DFT results

compound, case, theory, remark, result
uncovered (110) surface of SnO₂ with the rutile structure, "ordered monolayer of C6H6O (R-OH → RO* + H*, R = phenyl, H* on a surface anion), packing density 2.33 molecules/nm², 1 per supercell", BEEF-vdW on rev-vdW-DF2 geometries, this kind of calculation missed its lab check; sensitive to the slab's thickness; such changes were mostly too negative, "ΔΦ (vacuum level shift, no band bending) -1.34 eV"
"hydroxylated monoclinic HfO2(-111), with 2.3 terminal OH and 2.3 bridging OH per nm²", "ordered monolayer of the silanetriol C12H28O3Si (O-H* + R-Si(OH)3 → O-Si(OH)2R* + H2O, R = dodecyl), 2.29 molecules per nm², 1 per cell", optB88-vdW on rev-vdW-DF2 geometries, "this kind of calculation missed its lab check; such changes were mostly too negative; the silanes aren't cross-linked; protons moved, so the layer isn't quite the equation's product; includes a rearrangement of the surface", "ΔΦ (vacuum level shift, no band bending) -1.33 eV"
"4H-SiC(0001), with one OH on each top Si atom", "ordered monolayer of the silanetriol C4H12O3Si (O-H* + R-Si(OH)3 → O-Si(OH)2R* + H2O, R = butyl), 3.49 molecules per nm², 2 per cell", rev-vdW-DF2, "this kind of calculation missed its lab check; on the hexagonally stacked one of this polytype's two terraces; such changes were mostly too negative; the silanes aren't cross-linked; the uncoated slab has two close forms, which differ in work function", "ΔΦ (vacuum level shift, no band bending) -0.10 eV"
"bare CoSi2(111), ending in a Si-Co-Si trilayer", "ordered monolayer of the amine C4H11N (R-NH2 → RNH2*, R = butyl), packing density 4.1 molecules/nm², 2 per supercell", BEEF-vdW on rev-vdW-DF2 geometries, this kind of calculation missed its lab check; such changes were mostly too negative; not every molecule is bonded to the surface, work function difference (coated minus uncoated) -2.34 eV
clean wz-ZnO(101̄0) surface, "ordered monolayer of the carboxylic acid C13H23F3O2 (R-COOH → RCOO* + H*, R = 12,12,12-trifluorododecyl, H* on a surface anion), packing density 2.39 molecules/nm², 2 per supercell", BEEF-vdW on rev-vdW-DF2 geometries, this kind of calculation missed its lab check; such changes were mostly too negative, "ΔΦ (vacuum level shift, no band bending) -0.60 eV"
uncovered (110) surface of TiO₂ with the rutile structure, "ordered monolayer of the amine C18H39N (R-NH2 → RNH2*, R = octadecyl), packing density 2.61 molecules/nm², 1 per supercell", BEEF-vdW on rev-vdW-DF2 geometries, this kind of calculation missed its lab check; sensitive to the slab's thickness; such changes were mostly too negative, "ΔΦ (vacuum level shift, no band bending) -1.82 eV"
clean hexagonal La₂O₃(0001), "ordered monolayer of the amine C6H7N (R-NH2 → RNH2*, R = phenyl), packing density 3.74 molecules/nm², 2 per supercell", optB88-vdW on rev-vdW-DF2 geometries, this kind of calculation missed its lab check; such changes were mostly too negative, "ΔΦ (vacuum level shift, no band bending) -0.53 eV"
bare Ag(111), "ordered monolayer of the carboxylic acid C13H23F3O2 (R-COOH → RCOO* + ½ H2, R = 12,12,12-trifluorododecyl), 3.97 molecules per nm², 2 per cell", rev-vdW-DF2, this kind of calculation missed its lab check; such changes were mostly too negative, work function difference (coated minus uncoated) 1.03 eV